crystal; case; theory; remark; result
Hf0.5Zr0.5O2:(Ge,Ti) in the polar Pca2₁ phase, on 6.25% and 6.25% of cation sites respectively; stress-free, one quasi-random Hf14Zr14Ge2Ti2O64 cell; r2SCAN+rVV10; -; "effective coordination number of Ge 5.7; mean bond length of Ge 1.921 Å; effective coordination number of Hf 6.5; mean bond length of Hf 2.118 Å; effective coordination number of Zr 6.5; mean bond length of Zr 2.133 Å"
non-polar orthorhombic HfO2 (space group Pbcn) doped with 25 cat.% Ge; stress-free, one quasi-random Hf24Ge8O64 cell; r2SCAN+rVV10; -; "effective coordination number of Ge 5.7; mean bond length of Ge 1.917 Å; effective coordination number of Hf 5.8; mean bond length of Hf 2.071 Å; effective coordination number of O 2.8; mean bond length of O 2.020 Å"
polar orthorhombic (Pca21) Hf0.5Zr0.5O2 with Al on 12.5% of the cation sites, Ge on 6.25% of the cation sites and compensating vacancies on 3.12% of the O sites; stress-free, one quasi-random Hf13Zr13Al4Ge2O62 cell; r2SCAN+rVV10; the polar phase is strongly distorted; "effective coordination number of Ge 5.2; mean bond length of Ge 1.893 Å; effective coordination number of O 2.9; mean bond length of O 2.052 Å"
Ge-doped polar orthorhombic ZrO2 (Pca2₁) with Ge on 6.25% of cation sites; clamped to the polar phase's (111) plane at -1% biaxial strain, in its own lowest orientation, one quasi-random Zr30Ge2O64 cell; r2SCAN+rVV10; -; "effective coordination number of Ge 5.4; mean bond length of Ge 1.906 Å; effective coordination number of Zr 6.5; mean bond length of Zr 2.129 Å; effective coordination number of O 3.2; mean bond length of O 2.109 Å"
P42/nmc-phase Hf0.5Zr0.5O2 with 12.5% Y and 6.25% Ge cation substitution, compensated by vacancies on 3.12% of the O sites; stress-free, one quasi-random Hf13Zr13Y4Ge2O62 cell; r2SCAN+rVV10; -; "effective coordination number of Ge 4.0; mean bond length of Ge 1.789 Å; effective coordination number of O 3.2; mean bond length of O 2.114 Å"
tetragonal (P42/nmc) Hf0.5Zr0.5O2 with Ge on 3.12% of the cation sites and uncompensated vacancies on 3.12% of the O sites; stress-free, one quasi-random Zr16Hf15GeO62 cell; r2SCAN+rVV10; -; "effective coordination number of Ge 2.4; mean bond length of Ge 2.089 Å; effective coordination number of Hf 6.4; mean bond length of Hf 2.127 Å; effective coordination number of Zr 6.5; mean bond length of Zr 2.148 Å"
TiO2 (rutile phase, 8-f.u. supercell, 1 Ti replaced with Ge); (110) film clamped to the lattice of IrO2, space group Cm; r2SCAN+rVV10; "not checked against measurements; for one orientation of the dopants"; "effective coordination number of Ge 5.9; largest displacement of Ge from its ideal site 0.07 Å; largest displacement of O from its ideal site 0.10 Å"
monoclinic (P21/c) HfO2 with Ge on 18.8% of the cation sites; stress-free, one quasi-random Hf26Ge6O64 cell; r2SCAN+rVV10; the monoclinic phase is strongly distorted; "effective coordination number of Ge 5.0; mean bond length of Ge 1.872 Å; effective coordination number of Hf 6.3; mean bond length of Hf 2.106 Å; effective coordination number of O 2.9; mean bond length of O 2.048 Å"